Sr2HfTiO6 in Pmm2; DFT (PBE); mean electron mass: 1.53 electron masses
W5Ge4Si6 in Cm, No. 8, +2% biaxial strain in the (001) plane; r2SCAN meta-GGA; theoretical band gap: 0.00 eV
TaSiGe2 in P-4m2, No. 115; DFT (PBEsol); density of states within about 0.2 eV of the Fermi level: 0.755 states/eV per atom
NbWSe4 in P-3m1; PBE+D3(BJ); lattice constant a: 3.348 Å; lattice constant c: 25.36 Å; density: 7.996 g/cm³; mean distance to the nearest neighbour: 2.564 Å
Ta4B3 in R3m, No. 160; WC; density of states within about 0.2 eV of the Fermi level: 0.498 states/eV per atom
B2PN in P-4m2, -2.4% biaxial strain in the (001) plane; r2SCAN meta-GGA; hole mass (harmonic mean over directions): 0.249 m_e; energy relative to the unstrained cell: 17.30 meV/atom; mean in-plane stress, positive in tension: -13.45 GPa
CsYO2 in P63/mmc, No. 194; MACE-MPA-0 (machine-learned potential); volume: 19.0 Å³ per atom
Sn2CdSe3 in P-3m1, No. 164; DFT (PBE); density: 6.123 g/cm³; mean distance to the nearest neighbour: 2.961 Å; lattice constant a: 4.234 Å; lattice constant c: 10.25 Å; mean distance from the Cd site to its 6 nearest neighbours: 2.905 Å
MgCuSSe in P3m1, No. 156; DFT (PBE) (remark: without LO-TO splitting); top optical phonon: 358 cm⁻¹
Fe3Mn4Pt in I4/mmm, No. 139; DFT (PBE) (remark: doubtful: a missing or small moment may come from starting with too little spin, or none); density of states within about 0.2 eV of the Fermi level: 1.478 states/eV per atom
CoNiGeSi in P21, No. 4, -1.6% biaxial strain in the (001) plane; SevenNet-l3i5 (machine-learned potential); energy relative to the unstrained cell: 2.789 meV/atom; mean in-plane stress, positive in tension: -2.356 GPa
elpasolite CLYC in Fm-3m, No. 225, +2% uniaxial strain along [110]; optB88-vdW (remark: doubtful); hole mass (harmonic mean over directions): 1.582 m_e